Relaxed structures from a DFT study of RuCp2 adsorbed on fluorinated α-Al2O3(1-102), with 8.2 terminal F and 8.2 bridging F per nm²

They can include metastable forms and reference structures, such as a clean host or a free molecule. Learned potentials proposed many of the starting structures, and made any amorphous part.

A slab (Al60C10F40H10O70Ru), relaxed in r2SCAN+rVV10 with the first 60 atoms held:
191
Lattice="10.7983 0 0 0.6738 11.2722 0 0 0 33" pbc="T T F"
F 8.85 0.266 5
F 0.411 1.904 5.001
F 4.666 2.52 5.001
F 7.024 4.159 5.001
F 0.482 4.775 5.001
F 2.84 6.413 5.001
F 7.095 7.029 5
F 9.453 8.667 5.001
F 2.911 9.284 5.001
F 5.269 10.922 5.001
F 1.98 0.335 6.452
F 6.678 0.714 6.452
F 8.594 2.59 6.452
F 2.493 2.968 6.452
F 4.409 4.844 6.452
F 9.107 5.222 6.452
F 11.023 7.099 6.452
F 4.922 7.477 6.452
F 6.838 9.353 6.452
F 0.738 9.731 6.452
Al 8.525 0.551 6.565
Al 0.829 1.789 6.566
Al 4.34 2.805 6.566
Al 7.442 4.043 6.566
Al 10.954 5.06 6.566
Al 3.258 6.297 6.566
Al 6.769 7.314 6.565
Al 9.871 8.552 6.565
Al 2.585 9.569 6.565
Al 5.686 10.806 6.566
O 10.213 0.896 7.395
O 4.372 1.134 7.395
O 6.029 3.15 7.395
O 10.986 3.389 7.395
O 1.844 5.405 7.395
O 6.801 5.643 7.395
O 8.458 7.659 7.395
O 2.617 7.898 7.395
O 4.273 9.914 7.395
O 9.231 10.152 7.395
Al 2.865 0.33 8.176
Al 6.187 1.45 8.176
Al 9.479 2.585 8.176
Al 2.002 3.704 8.176
Al 5.295 4.839 8.176
Al 8.616 5.959 8.176
Al 1.11 7.094 8.176
Al 4.431 8.213 8.176
Al 7.724 9.348 8.176
Al 11.045 10.468 8.176
O 8.004 1.367 8.489
O 1.796 1.802 8.488
O 3.819 3.622 8.489
O 8.411 4.057 8.489
O 10.433 5.876 8.489
O 4.226 6.311 8.489
O 6.248 8.13 8.489
O 10.84 8.565 8.489
O 2.063 10.385 8.489
O 6.655 10.82 8.489
O 10.091 2.155 9.85
O 1.305 3.985 9.844
O 10.345 10.746 9.85
O 5.495 1.726 9.854
O 5.917 4.411 9.852
O 7.93 6.237 9.853
O 1.72 6.67 9.851
O 3.737 8.49 9.852
O 8.332 8.921 9.853
O 4.153 11.166 9.851
Al 8.583 0.938 10.195
Al 1.107 2.047 10.196
Al 4.406 3.18 10.191
Al 7.735 4.306 10.194
Al 11.025 5.439 10.193
Al 3.534 6.552 10.187
Al 6.838 7.683 10.189
Al 10.149 8.818 10.188
Al 2.648 9.952 10.193
Al 5.963 11.076 10.193
O 7.091 0.097 10.924
O 1.231 0.339 10.912
O 2.917 2.328 10.858
O 7.843 2.6 10.907
O 9.538 4.606 10.923
O 3.666 4.855 10.898
O 5.348 6.858 10.923
O 10.274 7.117 10.919
O 1.152 9.116 10.921
O 6.088 9.366 10.928
Al 3.03 0.665 11.639
Al 6.35 1.784 11.643
Al 9.678 2.893 11.639
Al 2.166 3.997 11.605
Al 5.479 5.13 11.626
Al 1.263 7.4 11.645
Al 4.583 8.525 11.621
Al 7.881 9.666 11.628
Al 11.206 10.796 11.622
Al 8.807 6.269 11.654
O 4.848 0.543 11.986
O 9.445 0.961 11.977
O 0.675 2.776 11.972
O 5.268 3.229 11.996
O 7.302 5.055 11.977
O 1.091 5.481 11.975
O 3.095 7.304 11.968
O 7.706 7.732 11.981
O 9.687 9.572 11.972
O 3.508 9.987 11.981
O 2.774 3.529 13.208
O 2.351 0.892 13.349
O 8.932 3.12 13.303
O 4.809 5.408 13.322
O 0.567 7.731 13.33
O 5.179 8.099 13.347
O 0.967 10.377 13.349
O 6.94 1.319 13.357
O 9.409 5.849 13.383
O 7.198 9.903 13.371
Al 7.929 4.589 13.633
Al 3.659 6.767 13.612
Al 7.015 7.983 13.637
Al 10.282 9.165 13.63
Al 2.781 10.321 13.624
Al 5.462 0.13 13.652
Al 8.773 1.269 13.652
Al 4.465 3.524 13.689
Al 0.529 5.593 13.72
Al 1.351 2.507 13.757
O 6.463 3.812 14.418
O 0.44 3.982 14.402
O 2.176 6.175 14.391
O 7.16 6.316 14.429
O 8.801 8.333 14.45
O 2.956 8.638 14.42
O 10.545 1.556 14.482
O 4.736 1.801 14.459
O 4.646 10.582 14.454
O 9.573 10.817 14.459
Al 1.492 7.705 15.004
Al 4.672 8.867 15.033
Al 3.308 0.929 15.249
Al 6.429 2.171 15.212
Al 5.73 5.355 15.186
Al 8.892 6.615 15.172
Al 8.155 9.94 15.23
Al 11.279 11.181 15.242
Al 9.967 3.152 15.303
F 6.348 0.109 15.399
F 8.26 1.989 15.405
F 2.155 2.241 15.416
F 4.267 4.261 15.372
F 8.789 4.606 15.389
F 10.749 6.537 15.42
F 4.576 6.894 15.366
F 6.44 8.736 15.421
F 11.2 9.117 15.401
F 2.306 10.958 15.394
F 2.015 7.671 16.731
F 10.279 0.083 16.842
F 3.729 0.61 16.821
F 6.099 2.428 16.813
H 2.877 5.36 16.832
F 6.204 5.374 16.777
F 8.595 6.873 16.783
F 4.224 8.99 16.765
F 8.432 9.752 16.841
F 10.291 3.108 16.917
H 6.48 7.719 17.621
C 3.008 5.242 17.895
H 4.682 3.774 18.008
Al 3.186 8.18 17.977
C 3.927 4.362 18.515
C 6.135 7.559 18.628
H 1.332 6.476 18.786
F 2.375 9.338 18.813
C 2.207 5.856 18.932
H 7.131 5.648 19.108
H 4.942 9.405 19.132
Ru 4.319 6.412 19.277
C 6.519 6.472 19.441
C 5.276 8.41 19.408
C 3.695 4.416 19.921
C 2.636 5.334 20.184
H 4.249 3.866 20.666
C 5.923 6.65 20.731
C 5.151 7.846 20.716
H 2.226 5.585 21.149
H 4.587 8.263 21.535
H 6.019 5.977 21.569

A slab (Al60C10F40H10O70Ru), relaxed in r2SCAN+rVV10 with the first 60 atoms held:
191
Lattice="10.7983 0 0 0.6738 11.2722 0 0 0 33" pbc="T T F"
F 8.85 0.266 5
F 0.411 1.904 5.001
F 4.666 2.52 5.001
F 7.024 4.159 5.001
F 0.482 4.775 5.001
F 2.84 6.413 5.001
F 7.095 7.029 5
F 9.453 8.667 5.001
F 2.911 9.284 5.001
F 5.269 10.922 5.001
F 1.98 0.335 6.452
F 6.678 0.714 6.452
F 8.594 2.59 6.452
F 2.493 2.968 6.452
F 4.409 4.844 6.452
F 9.107 5.222 6.452
F 11.023 7.099 6.452
F 4.922 7.477 6.452
F 6.838 9.353 6.452
F 0.738 9.731 6.452
Al 8.525 0.551 6.565
Al 0.829 1.789 6.566
Al 4.34 2.805 6.566
Al 7.442 4.043 6.566
Al 10.954 5.06 6.566
Al 3.258 6.297 6.566
Al 6.769 7.314 6.565
Al 9.871 8.552 6.565
Al 2.585 9.569 6.565
Al 5.686 10.806 6.566
O 10.213 0.896 7.395
O 4.372 1.134 7.395
O 6.029 3.15 7.395
O 10.986 3.389 7.395
O 1.844 5.405 7.395
O 6.801 5.643 7.395
O 8.458 7.659 7.395
O 2.617 7.898 7.395
O 4.273 9.914 7.395
O 9.231 10.152 7.395
Al 2.865 0.33 8.176
Al 6.187 1.45 8.176
Al 9.479 2.585 8.176
Al 2.002 3.704 8.176
Al 5.295 4.839 8.176
Al 8.616 5.959 8.176
Al 1.11 7.094 8.176
Al 4.431 8.213 8.176
Al 7.724 9.348 8.176
Al 11.045 10.468 8.176
O 8.004 1.367 8.489
O 1.796 1.802 8.488
O 3.819 3.622 8.489
O 8.411 4.057 8.489
O 10.433 5.876 8.489
O 4.226 6.311 8.489
O 6.248 8.13 8.489
O 10.84 8.565 8.489
O 2.063 10.385 8.489
O 6.655 10.82 8.489
O 5.49 1.724 9.849
O 10.093 2.146 9.849
O 5.906 4.409 9.847
O 7.917 6.241 9.842
O 1.31 3.984 9.852
O 1.731 6.665 9.853
O 3.743 8.493 9.853
O 8.334 8.926 9.851
O 10.355 10.743 9.852
O 4.15 11.176 9.856
Al 8.593 0.927 10.192
Al 1.101 2.049 10.19
Al 4.405 3.186 10.191
Al 7.722 4.3 10.195
Al 11.013 5.44 10.19
Al 3.548 6.564 10.193
Al 6.84 7.701 10.197
Al 10.145 8.815 10.191
Al 2.65 9.941 10.191
Al 5.972 11.069 10.19
O 7.098 0.094 10.923
O 1.232 0.346 10.931
O 2.909 2.352 10.92
O 7.847 2.59 10.91
O 9.529 4.582 10.858
O 3.662 4.856 10.911
O 5.348 6.862 10.925
O 10.279 7.113 10.9
O 1.165 9.112 10.925
O 6.087 9.37 10.915
Al 3.038 0.644 11.626
Al 6.361 1.764 11.627
Al 9.632 2.914 11.639
Al 2.159 4.041 11.616
Al 5.495 5.149 11.632
Al 8.769 6.263 11.597
Al 1.286 7.392 11.628
Al 11.202 10.774 11.64
Al 4.62 8.532 11.65
Al 7.882 9.652 11.664
O 4.845 0.548 11.979
O 9.456 0.967 11.987
O 0.66 2.797 11.969
O 5.27 3.21 11.966
O 7.285 5.024 11.965
O 1.08 5.489 11.998
O 3.109 7.311 11.976
O 7.703 7.737 11.973
O 9.714 9.566 11.972
O 3.515 9.988 11.99
O 9.372 5.788 13.197
O 2.762 3.576 13.333
O 4.754 5.362 13.318
O 0.612 7.676 13.34
O 7.188 9.944 13.34
O 2.347 0.903 13.355
O 6.932 1.349 13.354
O 8.967 3.141 13.35
O 5.199 8.102 13.377
O 0.99 10.35 13.371
Al 5.472 0.11 13.637
Al 8.752 1.268 13.649
Al 1.24 2.346 13.617
Al 4.621 3.491 13.633
Al 3.759 6.854 13.616
Al 2.802 10.248 13.645
Al 7.964 4.761 13.742
Al 11.042 5.793 13.671
Al 7.182 7.902 13.743
Al 10.27 9.098 13.652
O 4.718 1.802 14.444
O 0.547 4.07 14.41
O 2.294 6.078 14.405
O 7.058 6.251 14.373
O 8.816 8.433 14.408
O 4.631 10.592 14.429
O 10.588 1.575 14.46
O 6.359 3.798 14.475
O 2.964 8.562 14.452
O 9.606 10.868 14.472
Al 2.264 4.379 14.994
Al 1.511 7.628 15.113
Al 4.723 8.894 15.124
Al 3.291 0.91 15.196
Al 6.433 2.13 15.238
Al 9.912 3.189 15.237
Al 5.791 5.413 15.238
Al 8.193 9.918 15.228
Al 11.283 11.159 15.229
F 6.346 0.126 15.389
F 8.268 1.963 15.417
F 2.165 2.417 15.385
F 4.03 4.224 15.403
F 8.756 4.504 15.398
F 10.912 6.495 15.392
F 4.592 6.838 15.39
F 6.519 8.742 15.412
F 11.289 9.105 15.447
F 2.345 11.017 15.381
F 1.901 4.768 16.687
F 4.313 9.12 16.723
F 10.374 0.131 16.84
F 3.634 0.847 16.81
F 6.082 2.397 16.835
F 10.469 3.084 16.8
F 2.059 7.31 16.832
F 8.511 9.836 16.845
F 6.017 5.317 16.88
H 3.793 3.208 17.495
H 4.661 7.303 17.709
Al 1.89 5.952 18.001
C 3.579 3.349 18.537
F 0.379 6.144 18.617
H 1.334 3.527 18.666
C 4.488 7.106 18.749
H 2.479 8.065 19.121
C 2.299 3.564 19.16
H 5.61 3.136 19.376
H 6.386 6.164 19.39
C 3.298 7.456 19.488
C 4.555 3.279 19.555
Ru 3.634 5.271 19.657
C 5.414 6.546 19.658
C 2.498 3.619 20.571
C 3.892 3.444 20.812
C 3.507 7.11 20.858
C 4.816 6.558 20.958
H 1.728 3.755 21.313
H 2.807 7.259 21.664
H 4.368 3.455 21.78
H 5.269 6.185 21.863

A slab (Al60C10F40H10O70Ru), relaxed in r2SCAN+rVV10 with the first 60 atoms held:
191
Lattice="10.7983 0 0 0.6738 11.2722 0 0 0 33" pbc="T T F"
F 8.85 0.266 5
F 0.411 1.904 5.001
F 4.666 2.52 5.001
F 7.024 4.159 5.001
F 0.482 4.775 5.001
F 2.84 6.413 5.001
F 7.095 7.029 5
F 9.453 8.667 5.001
F 2.911 9.284 5.001
F 5.269 10.922 5.001
F 1.98 0.335 6.452
F 6.678 0.714 6.452
F 8.594 2.59 6.452
F 2.493 2.968 6.452
F 4.409 4.844 6.452
F 9.107 5.222 6.452
F 11.023 7.099 6.452
F 4.922 7.477 6.452
F 6.838 9.353 6.452
F 0.738 9.731 6.452
Al 8.525 0.551 6.565
Al 0.829 1.789 6.566
Al 4.34 2.805 6.566
Al 7.442 4.043 6.566
Al 10.954 5.06 6.566
Al 3.258 6.297 6.566
Al 6.769 7.314 6.565
Al 9.871 8.552 6.565
Al 2.585 9.569 6.565
Al 5.686 10.806 6.566
O 10.213 0.896 7.395
O 4.372 1.134 7.395
O 6.029 3.15 7.395
O 10.986 3.389 7.395
O 1.844 5.405 7.395
O 6.801 5.643 7.395
O 8.458 7.659 7.395
O 2.617 7.898 7.395
O 4.273 9.914 7.395
O 9.231 10.152 7.395
Al 2.865 0.33 8.176
Al 6.187 1.45 8.176
Al 9.479 2.585 8.176
Al 2.002 3.704 8.176
Al 5.295 4.839 8.176
Al 8.616 5.959 8.176
Al 1.11 7.094 8.176
Al 4.431 8.213 8.176
Al 7.724 9.348 8.176
Al 11.045 10.468 8.176
O 8.004 1.367 8.489
O 1.796 1.802 8.488
O 3.819 3.622 8.489
O 8.411 4.057 8.489
O 10.433 5.876 8.489
O 4.226 6.311 8.489
O 6.248 8.13 8.489
O 10.84 8.565 8.489
O 2.063 10.385 8.489
O 6.655 10.82 8.489
O 10.09 2.157 9.85
O 7.914 6.231 9.848
O 1.733 6.661 9.843
O 8.34 8.929 9.848
O 10.346 10.748 9.85
O 5.49 1.732 9.857
O 1.307 3.973 9.85
O 5.899 4.414 9.857
O 3.745 8.489 9.852
O 4.155 11.174 9.852
Al 8.589 0.935 10.19
Al 1.11 2.05 10.192
Al 4.397 3.195 10.196
Al 7.713 4.318 10.191
Al 11.018 5.429 10.195
Al 3.541 6.561 10.195
Al 6.843 7.692 10.191
Al 10.155 8.806 10.19
Al 2.651 9.94 10.187
Al 5.97 11.065 10.193
O 7.098 0.103 10.922
O 1.23 0.345 10.922
O 2.912 2.341 10.911
O 7.839 2.609 10.914
O 9.518 4.598 10.91
O 3.659 4.859 10.932
O 5.351 6.86 10.921
O 10.263 7.094 10.857
O 1.162 9.111 10.893
O 6.101 9.367 10.923
Al 3.033 0.636 11.629
Al 6.345 1.787 11.622
Al 9.648 2.903 11.625
Al 2.153 4.027 11.646
Al 8.813 6.266 11.639
Al 1.271 7.386 11.599
Al 4.608 8.512 11.645
Al 7.926 9.665 11.625
Al 11.191 10.774 11.623
Al 5.455 5.17 11.664
O 4.851 0.547 11.986
O 9.444 0.974 11.972
O 0.654 2.782 11.977
O 5.259 3.237 11.994
O 7.273 5.051 11.987
O 1.069 5.463 11.973
O 3.099 7.308 11.976
O 7.73 7.732 11.961
O 9.724 9.554 11.991
O 3.521 9.99 11.973
O 0.551 7.632 13.204
O 6.929 1.364 13.348
O 8.965 3.139 13.341
O 2.747 3.51 13.32
O 9.372 5.825 13.346
O 5.279 8.122 13.323
O 7.253 9.926 13.346
O 0.985 10.364 13.32
O 2.345 0.879 13.363
O 4.759 5.442 13.389
Al 5.51 0.12 13.63
Al 8.758 1.265 13.637
Al 7.915 4.622 13.646
Al 7.077 7.991 13.623
Al 2.749 10.165 13.615
Al 1.246 2.387 13.651
Al 4.534 3.52 13.654
Al 0.464 5.881 13.748
Al 3.49 6.901 13.721
Al 10.424 9.043 13.682
O 6.378 3.83 14.438
O 2.198 5.932 14.397
O 7.174 6.317 14.436
O 8.833 8.326 14.439
O 3.088 8.6 14.386
O 9.55 10.899 14.441
O 10.57 1.55 14.465
O 4.717 1.813 14.457
O 0.555 4.005 14.496
O 4.711 10.612 14.452
Al 3.258 0.903 15.046
Al 4.749 8.86 14.986
Al 6.42 2.171 15.225
Al 5.713 5.461 15.164
Al 8.884 6.637 15.237
Al 8.198 9.942 15.179
Al 11.233 11.106 15.236
Al 9.928 3.158 15.274
Al 2.203 4.425 15.303
F 6.351 0.116 15.374
F 8.246 2.021 15.409
F 2.201 2.306 15.449
F 4.047 4.201 15.384
F 8.746 4.578 15.391
F 10.618 6.397 15.405
F 4.605 6.947 15.408
F 6.533 8.757 15.385
F 11.119 9.283 15.375
F 2.357 10.976 15.377
F 4.511 9.236 16.745
F 3.554 0.579 16.808
F 6.006 2.301 16.814
F 6.036 5.307 16.772
F 8.462 6.921 16.81
F 8.523 9.86 16.797
F 10.409 0.203 16.851
F 10.292 3.045 16.873
F 1.992 4.661 16.922
H 1.658 8.697 16.974
Al 4.178 10.483 17.908
C 2.018 8.845 17.98
H 9.18 8.146 18.335
H 1.761 11.07 18.319
C 2.319 10.17 18.6
H 2.412 6.775 18.669
C 2.447 7.835 18.876
F 5.396 10.636 18.98
H 9.359 10.729 18.972
C 9.514 8.537 19.283
C 9.598 9.909 19.634
Ru 0.816 9.045 19.727
C 2.755 9.853 19.999
C 2.895 8.442 20.091
H 10.068 6.697 20.423
C 9.991 7.773 20.39
H 3.076 10.583 20.726
H 3.272 7.911 20.951
C 10.11 10.006 20.967
C 10.346 8.68 21.44
H 10.28 10.918 21.517
H 10.735 8.407 22.409

A slab (Al60F40O70), relaxed in r2SCAN+rVV10 with the first 60 atoms held:
170
Lattice="10.7983 0 0 0.6738 11.2722 0 0 0 29" pbc="T T F"
F 8.85 0.266 5
F 0.411 1.904 5.001
F 4.666 2.52 5.001
F 7.024 4.159 5.001
F 0.482 4.775 5.001
F 2.84 6.413 5.001
F 7.095 7.029 5
F 9.453 8.667 5.001
F 2.911 9.284 5.001
F 5.269 10.922 5.001
F 1.98 0.335 6.452
F 6.678 0.714 6.452
F 8.594 2.59 6.452
F 2.493 2.968 6.452
F 4.409 4.844 6.452
F 9.107 5.222 6.452
F 11.023 7.099 6.452
F 4.922 7.477 6.452
F 6.838 9.353 6.452
F 0.738 9.731 6.452
Al 8.525 0.551 6.565
Al 0.829 1.789 6.566
Al 4.34 2.805 6.566
Al 7.442 4.043 6.566
Al 10.954 5.06 6.566
Al 3.258 6.297 6.566
Al 6.769 7.314 6.565
Al 9.871 8.552 6.565
Al 2.585 9.569 6.565
Al 5.686 10.806 6.566
O 10.213 0.896 7.395
O 4.372 1.134 7.395
O 6.029 3.15 7.395
O 10.986 3.389 7.395
O 1.844 5.405 7.395
O 6.801 5.643 7.395
O 8.458 7.659 7.395
O 2.617 7.898 7.395
O 4.273 9.914 7.395
O 9.231 10.152 7.395
Al 2.865 0.33 8.176
Al 6.187 1.45 8.176
Al 9.479 2.585 8.176
Al 2.002 3.704 8.176
Al 5.295 4.839 8.176
Al 8.616 5.959 8.176
Al 1.11 7.094 8.176
Al 4.431 8.213 8.176
Al 7.724 9.348 8.176
Al 11.045 10.468 8.176
O 8.004 1.367 8.489
O 1.796 1.802 8.488
O 3.819 3.622 8.489
O 8.411 4.057 8.489
O 10.433 5.876 8.489
O 4.226 6.311 8.489
O 6.248 8.13 8.489
O 10.84 8.565 8.489
O 2.063 10.385 8.489
O 6.655 10.82 8.489
O 1.302 3.982 9.85
O 3.738 8.484 9.846
O 8.335 8.917 9.846
O 10.345 10.753 9.848
O 4.156 11.173 9.845
O 5.493 1.733 9.856
O 10.088 2.158 9.854
O 5.916 4.413 9.856
O 7.932 6.228 9.853
O 1.718 6.664 9.853
Al 8.577 0.946 10.196
Al 1.104 2.053 10.197
Al 4.405 3.192 10.195
Al 7.732 4.311 10.198
Al 11.024 5.438 10.197
Al 3.534 6.549 10.188
Al 6.846 7.675 10.184
Al 10.15 8.807 10.186
Al 2.652 9.943 10.183
Al 5.966 11.079 10.191
O 7.088 0.101 10.919
O 1.234 0.341 10.913
O 2.915 2.334 10.863
O 7.841 2.606 10.916
O 9.539 4.606 10.935
O 3.663 4.854 10.895
O 5.354 6.855 10.917
O 10.275 7.109 10.923
O 1.153 9.112 10.914
O 6.092 9.364 10.916
Al 3.038 0.673 11.623
Al 6.339 1.798 11.645
Al 2.17 4.002 11.618
Al 5.474 5.136 11.644
Al 1.272 7.391 11.649
Al 4.604 8.505 11.616
Al 7.873 9.664 11.613
Al 11.194 10.803 11.599
Al 9.67 2.897 11.655
Al 8.812 6.258 11.673
O 9.679 9.569 11.948
O 3.528 9.979 11.938
O 4.846 0.548 11.985
O 9.437 0.969 11.986
O 0.67 2.772 11.988
O 5.264 3.24 12.014
O 7.302 5.054 11.993
O 1.1 5.479 11.998
O 3.103 7.3 11.966
O 7.71 7.723 11.97
O 2.774 3.521 13.223
O 8.93 3.123 13.336
O 4.784 5.428 13.32
O 0.578 7.716 13.328
O 5.21 8.113 13.343
O 7.21 9.905 13.344
O 0.952 10.368 13.306
O 2.351 0.867 13.354
O 6.922 1.332 13.355
O 9.41 5.851 13.408
Al 2.776 10.254 13.527
Al 5.489 0.12 13.64
Al 3.648 6.793 13.644
Al 7.029 7.969 13.63
Al 10.26 9.121 13.582
Al 8.744 1.277 13.658
Al 4.467 3.581 13.727
Al 7.909 4.609 13.669
Al 1.338 2.524 13.761
Al 0.543 5.623 13.76
O 2.987 8.602 14.342
O 0.432 3.984 14.417
O 8.785 8.33 14.415
O 4.673 10.597 14.44
O 10.541 1.516 14.534
O 4.722 1.811 14.49
O 6.447 3.827 14.467
O 2.175 6.205 14.465
O 7.157 6.307 14.451
O 9.552 10.846 14.453
Al 4.705 8.863 15.047
Al 3.287 0.926 15.129
Al 1.508 7.746 15.085
Al 6.411 2.187 15.247
Al 8.888 6.629 15.205
Al 8.14 9.915 15.235
F 2.308 10.762 15.246
Al 11.238 11.107 15.181
Al 9.955 3.159 15.315
Al 5.728 5.378 15.315
F 11.067 9.153 15.293
F 6.332 0.076 15.387
F 8.229 1.979 15.415
F 2.138 2.208 15.404
F 4.255 4.306 15.399
F 8.805 4.611 15.434
F 4.605 6.958 15.393
F 6.492 8.78 15.436
F 10.762 6.587 15.452
F 1.937 8.43 16.705
F 4.171 9.271 16.667
F 3.043 0.367 16.813
F 5.998 2.291 16.832
F 8.594 6.99 16.776
F 8.696 9.902 16.782
F 10.274 2.905 16.905
F 6.222 5.419 16.874
F 0.895 10.962 16.91
Al 2.624 10.132 17.232
F 2.642 10.08 18.851

A slab (Al60C10F40H10O70Ru), relaxed in r2SCAN+rVV10 with the first 60 atoms held:
191
Lattice="10.7983 0 0 0.6738 11.2722 0 0 0 33" pbc="T T F"
F 8.85 0.266 5
F 0.411 1.904 5.001
F 4.666 2.52 5.001
F 7.024 4.159 5.001
F 0.482 4.775 5.001
F 2.84 6.413 5.001
F 7.095 7.029 5
F 9.453 8.667 5.001
F 2.911 9.284 5.001
F 5.269 10.922 5.001
F 1.98 0.335 6.452
F 6.678 0.714 6.452
F 8.594 2.59 6.452
F 2.493 2.968 6.452
F 4.409 4.844 6.452
F 9.107 5.222 6.452
F 11.023 7.099 6.452
F 4.922 7.477 6.452
F 6.838 9.353 6.452
F 0.738 9.731 6.452
Al 8.525 0.551 6.565
Al 0.829 1.789 6.566
Al 4.34 2.805 6.566
Al 7.442 4.043 6.566
Al 10.954 5.06 6.566
Al 3.258 6.297 6.566
Al 6.769 7.314 6.565
Al 9.871 8.552 6.565
Al 2.585 9.569 6.565
Al 5.686 10.806 6.566
O 10.213 0.896 7.395
O 4.372 1.134 7.395
O 6.029 3.15 7.395
O 10.986 3.389 7.395
O 1.844 5.405 7.395
O 6.801 5.643 7.395
O 8.458 7.659 7.395
O 2.617 7.898 7.395
O 4.273 9.914 7.395
O 9.231 10.152 7.395
Al 2.865 0.33 8.176
Al 6.187 1.45 8.176
Al 9.479 2.585 8.176
Al 2.002 3.704 8.176
Al 5.295 4.839 8.176
Al 8.616 5.959 8.176
Al 1.11 7.094 8.176
Al 4.431 8.213 8.176
Al 7.724 9.348 8.176
Al 11.045 10.468 8.176
O 8.004 1.367 8.489
O 1.796 1.802 8.488
O 3.819 3.622 8.489
O 8.411 4.057 8.489
O 10.433 5.876 8.489
O 4.226 6.311 8.489
O 6.248 8.13 8.489
O 10.84 8.565 8.489
O 2.063 10.385 8.489
O 6.655 10.82 8.489
O 1.304 3.982 9.845
O 1.72 6.668 9.849
O 3.738 8.491 9.848
O 5.494 1.729 9.856
O 10.088 2.156 9.851
O 5.914 4.41 9.854
O 7.928 6.234 9.851
O 8.337 8.922 9.851
O 10.346 10.748 9.851
O 4.155 11.168 9.85
Al 8.584 0.941 10.195
Al 1.105 2.05 10.197
Al 4.402 3.187 10.194
Al 7.731 4.31 10.195
Al 11.026 5.44 10.196
Al 3.53 6.551 10.187
Al 6.84 7.68 10.187
Al 10.155 8.811 10.19
Al 2.647 9.946 10.189
Al 5.966 11.075 10.192
O 7.093 0.1 10.927
O 1.232 0.34 10.916
O 2.915 2.328 10.863
O 7.842 2.603 10.912
O 9.534 4.606 10.925
O 3.663 4.854 10.9
O 5.349 6.857 10.918
O 10.273 7.112 10.915
O 1.155 9.113 10.921
O 6.093 9.366 10.924
Al 3.03 0.662 11.627
Al 6.344 1.795 11.639
Al 9.671 2.899 11.646
Al 2.162 4.001 11.611
Al 5.473 5.136 11.635
Al 4.59 8.518 11.614
Al 7.895 9.661 11.618
Al 11.201 10.794 11.619
Al 8.811 6.264 11.657
Al 1.264 7.394 11.657
O 4.848 0.544 11.981
O 9.443 0.964 11.979
O 0.669 2.774 11.976
O 5.265 3.236 12.008
O 7.295 5.057 11.981
O 1.09 5.477 11.976
O 3.099 7.308 11.962
O 7.708 7.727 11.973
O 9.699 9.565 11.974
O 3.513 9.985 11.97
O 2.767 3.518 13.216
O 8.922 3.122 13.319
O 4.794 5.424 13.326
O 0.575 7.697 13.333
O 5.192 8.106 13.334
O 0.974 10.376 13.342
O 2.353 0.882 13.355
O 6.933 1.329 13.366
O 9.392 5.847 13.384
O 7.218 9.904 13.353
Al 5.479 0.114 13.627
Al 7.917 4.609 13.644
Al 3.637 6.78 13.622
Al 7.021 7.966 13.626
Al 10.321 9.125 13.63
Al 2.767 10.269 13.598
Al 8.781 1.267 13.655
Al 4.454 3.566 13.706
Al 0.537 5.642 13.739
Al 1.324 2.532 13.759
O 4.725 1.803 14.45
O 6.453 3.834 14.444
O 0.431 3.999 14.4
O 2.182 6.171 14.399
O 7.152 6.313 14.449
O 8.811 8.325 14.43
O 2.97 8.631 14.418
O 4.662 10.583 14.423
O 9.578 10.824 14.444
O 10.552 1.555 14.485
Al 4.681 8.849 15.018
Al 3.263 0.918 15.076
Al 6.43 2.179 15.157
Al 8.896 6.617 15.182
Al 1.56 7.664 15.192
Al 8.167 9.921 15.175
Al 11.276 11.16 15.237
Al 9.961 3.168 15.297
Al 5.713 5.375 15.259
F 6.331 0.074 15.388
F 8.243 1.976 15.408
F 2.171 2.22 15.436
F 4.26 4.28 15.39
F 8.782 4.614 15.408
F 10.725 6.516 15.422
F 4.599 6.958 15.391
F 6.477 8.748 15.386
F 11.201 9.137 15.376
F 2.338 10.97 15.397
F 4.38 9.291 16.723
F 10.286 0.087 16.841
F 3.756 0.536 16.776
F 6.052 2.323 16.77
F 8.572 6.936 16.777
F 2.029 7.681 16.79
F 8.478 9.788 16.796
F 10.252 3.054 16.913
F 6.155 5.445 16.855
H 6.433 7.838 17.449
H 7.167 0.501 17.817
Al 4.49 10.508 18.021
C 6.283 7.996 18.5
H 4.759 1.434 18.583
C 6.741 0.432 18.8
H 4.044 8.106 18.783
F 3.044 10.687 18.782
C 5.415 0.825 19.193
H 8.368 7.861 19.203
C 5.039 8.174 19.206
C 7.324 7.966 19.451
Ru 6.337 9.929 19.612
C 8.077 11.218 19.947
H 9.084 10.829 19.959
C 5.273 0.585 20.601
C 5.327 8.244 20.6
C 6.739 8.117 20.748
C 6.504 0.045 21.06
H 4.396 0.793 21.192
H 4.604 8.367 21.39
H 7.277 8.152 21.683
H 7.39 11.015 22.074
